Simulation summary

| Compound | Symmetry | System | Method | Remark | Result | measured |
|---|---|---|---|---|---|---|
| Au7Bi | Fm-3m | neutral H interstitial, 32-atom cell, Au-rich | r²SCAN | - | defect formation energy 0.74 eV | - |
| Pt2Pd2Sn (001) surface | C2/m, #12 | film thickness 13.3 Å | rev-vdW-DF2 | doubtful: it includes the strain energy of another functional's geometry | surface formation energy 2.04 J/m2 | - |
| Nb5Se4 | I4/m | Sn substituting for Nb (12-fold site), 1 in 15 | GFN1-xTB (tight binding) | - | density of states within about 0.4 eV of the Fermi energy 1.378 states/eV per atom | - |
| Al2O3 | P21/c | - | r²SCAN+D3(BJ)-ATM | - | formation energy -3.24 eV per atom | Al2O3 (corundum, R-3c): formation enthalpy -1675.7 kJ/mol, or -3.4735 eV/atom (298 K, internally consistent dataset, optimised value) |
| SnGeSi10 | P3m1, #156 | As-on-Si substitution (site 9 of 10), substitution level 1/40 | r²SCAN+SOC | - | calculated gap between the highest occupied and lowest unoccupied levels 0.000 eV | - |
| Ti2FeCoSb2 | R3m, #160 | - | GGA-PBEsol | - | atomic volume 16.6 Å^3/atom | - |
| Cd2Hg3Zn2Te7 | Cm | neutral Te vacancy (site 3 of 7), 42-atom cell | HSE | - | calculated largest spacing between adjacent energy levels near the Fermi level 0.630 eV; calculated gap between the highest occupied and lowest unoccupied levels 0.630 eV | - |
| Ca2Pt4AuSn3 | P-4m2, #115 | neutral Ca-on-Sn antisite (5-fold site), calculated in a cell of 30 atoms | r²SCAN | - | density of states within about 0.4 eV of the Fermi energy 0.390 states/eV per atom | - |
| Sr2YSbO6 (010) surface | P21/c, #14 | film thickness 5.9 Å | rev-vdW-DF2 | - | CBM depth below vacuum 2.82 eV | - |
| Ni2Se3 | R-3, #148 | - | GGA-PBEsol | - | formation energy -0.33 eV per atom | - |
| In3As2Sb | Cmc21, #36 | - | r²SCAN+SOC | doubtful: it includes the strain energy of another functional's geometry | formation energy -0.32 eV per atom | - |
| Mg4Rh5Zn (110) surface | P4/mmm, #123 | film thickness 8.7 Å | HSE | - | density of states within about 0.2 eV of the Fermi energy 0.350 states/eV per atom | - |
| Ti8Ge4AlSnPb2 | C2/m, #12 | - | AM05 | doubtful: it includes the strain energy of another functional's geometry | alloy formation enthalpy from the P2/m parent compounds Ti4Ge2SnPb and Ti4Ge2AlPb -2.762 meV atom⁻¹ | - |
| In3S4 | I41/amd, #141 | Ni-on-In substitution (6-fold site), substitution level 1/12 | HSE | doubtful: it includes the strain energy of another functional's geometry | substitutional energy -1.15 eV | - |
| Fe3Se4 | R-3, #148 | - | HISS | - | maximum spin magnetic moment on a single atom 3.074 μ_B | Fe3Se4 (monoclinic, pseudo NiAs type, C2/m): ordered moment 2.27 μB (powder, for Fe, 4.2 K, Fe(2) site, 4(i), neutron diffraction) |
| Pt3Ni4 (010) surface | Immm, #71 | film thickness 5.4 Å | GGA-PBEsol | - | density of states within about 0.2 eV of the Fermi energy 1.490 states/eV per atom; spin polarization near the Fermi level -55.51 %; maximum spin magnetic moment on a single atom 0.878 μ_B | - |